| crystal | symmetry | system | method | remark | result |
|---|---|---|---|---|---|
| amorphous InGaZnO4 with a surface OH density of 6.9 nm⁻² | - | band of the C-C stretch of CH3 bonded to C (mixed with the rock of CH3 bonded to C; the 2nd highest in wavenumber of 3 such; one mode per cell) at the reacting site before the step O-H* + O-SiH2(NHtBu)* → (O)2SiH2* + tBuNH2 (earlier: SiH2(NHtBu)2 binds at O-H and loses NHtBu as tBuNH2), supercell cross-section 1.2 nm² | r²SCAN+rVV10 | not checked against measurements; one small patch, and a learned potential made the glass | out-of-plane IR intensity per cell 0.1 km/mol |
| rock-salt AlN co-doped with 25 at.% Zn and 25 at.% Sn (cation basis) | - | stress-free, Al24Zn12Sn12N48 SQS supercell, one configuration | DFT (r2SCAN) | not checked against measurements | a 4.279 Å |
| reaction N2H4* → 2 NH2* on Ru(0001) precovered with 3.1 Me-amd per nm² | - | 1.59 nm² cell, Me-amd: N,N'-dimethylacetamidinate | optB88-vdW//rev-vdW-DF2 | the same calculation in rev-vdW-DF2 missed its lab check on clean surfaces' barriers; any barrier to entering the layer is left out | apparent activation energy relative to the gas-phase reactant -0.22 eV |
| cyclo[CH2CHCHCH2CHCHCHCH] adsorbed on Al/Cu-terminated θ-CuAl2(101) | - | - | RPBE//rev-vdW-DF2 | the same calculation in rev-vdW-DF2 missed its lab check; the surface itself rearranges | chemisorption or physisorption energy (negative if bound) 0.31 eV; formation energy with CH4(g) and H2(g) as reference states 10.80 eV |
| BN | F-43m | C on N's site next to a vacancy of N, charge -1, spin 1/2, about Cs symmetry, nucleus: B with 3 N at 1.53 to 1.64 Å, 2.62 Å from the atom with the most spin, mean of 2 alike | DD-PBE0 on HSE06 geometries | - | isotropic hyperfine parameter a for ¹¹B 109 MHz; axial part b of the boron-11 hyperfine tensor (where A∥ = a + 2b) 12.2 MHz; e²qQ/h for ¹¹B -0.69 MHz; local spin population from Voronoi analysis 0.165 electrons |
| TaP | I4_1md | unsupported 0.57-nm-thick nanosheet with (001) faces, made, asymmetric slab of 4 atomic layers, ordered Cl adlayer (9 atoms/nm²) on the Ta-terminated top surface, 300 K, transport along the higher-conductivity in-plane <100> direction | PBEsol + non-self-consistent spin-orbit coupling on rescaled r²SCAN geometries | not checked against measurements | width-normalised ballistic conductance for a chemical potential shift of -0.2 eV 5.71 G₀/nm; width-normalised ballistic conductance for a chemical potential shift of -0.1 eV 5.58 G₀/nm; width-normalised ballistic conductance for a chemical potential shift of +0.1 eV 5.72 G₀/nm; width-normalised ballistic conductance for a chemical potential shift of +0.2 eV 4.68 G₀/nm |
| Al3Ir | P6_3/mmc | freestanding 0.79-nm-diameter nanowire oriented along the [10-10] direction, longitudinal transport at 300 K, one 24-atom Al18Ir6 unit per period | DFT (r2SCAN) | not checked against measurements | ballistic conductance Gb with EF shifted by -0.2 eV 4.32 G₀; ballistic conductance Gb with EF shifted by -0.1 eV 4.19 G₀; ballistic conductance Gb with EF shifted by +0.1 eV 2.64 G₀; ballistic conductance Gb with EF shifted by +0.2 eV 2.11 G₀ |
| N vacancy near the interface of SiO2 on Si3N4 (model 2) | - | interface 2, depth 2.2 Å into a-Si3N4, 3 silicon neighbors | DFT (r2SCAN) | one site in one model; the defect moves or rebonds away from this site; the same calculation in HSE06 missed its lab check | Hubbard U of the defect level, U_eff, with q = -2 as the middle charge state -0.29 eV |
| amorphous Al2SiO5 | - | one Kr atom, at one cell's bottleneck, in a ring of 3 Al, 4 Si and 7 O atoms, centred 0.95 Å from the nearest atom of the undisturbed glass, closest contact Kr to Al 2.56 Å, at the transition state | r²SCAN+rVV10 | a learned potential made the glass; bonds of the glass change | atoms-in-molecules (AIM) charge on krypton 0.00 e; maximum atomic displacement of the glass 2.00 Å; strain energy E_strain of the host glass 2.65 eV; residual network strain energy once the penetrant is removed 0.17 eV |
| V_O near the a-HfO2/a-SiO2 interface, model 2 | - | 1.2 Å into the amorphous SiO2 from interface 1, total charge 0, reaction: Si-Si + HF → Si-F + H-Si | hybrid DFT (HSE06) | one path at one site in one model; an end point may not be fully relaxed; may include a change elsewhere in the stack; not checked against measurements | apparent activation energy relative to the separated neutral site and gas-phase HF 1.50 eV |
| wurtzite GaN | P6_3mc | substitutional Cd impurity at the Ga site next to a substitutional Fe impurity at the Ga site, charge -1, spin 5/2, about Cs symmetry, nucleus: Cd with 4 N at 2.17 to 2.19 Å, part of the defect, 3.19 Å from the atom with the most spin | r²SCAN on HSE06 geometries | the isotropic part lacks core polarization | isotropic hyperfine parameter a(¹¹¹Cd) -4.41 MHz; anisotropic ¹¹¹Cd hyperfine coupling constant b (A∥ = a + 2b) -1.91 MHz |
| hydroxylated m-HfO2(-111) with 2.3 terminal and 2.3 bridging OH groups per nm² | - | band of the O-H stretch of OH bonded to Hf and Mo (one mode per cell) at the reacting site after the step O-MoF5* + H2O → O-MoF4(OH)* + HF (earlier: MoF6 binds at O-H and loses F as HF), supercell cross-section 1.3 nm² | DFT (PBEsol) | such values missed their lab check in r2SCAN+rVV10; other bonds also changed, which the equation doesn't show; the product may have lower forms | ν̃_harm 3654 cm^-1 |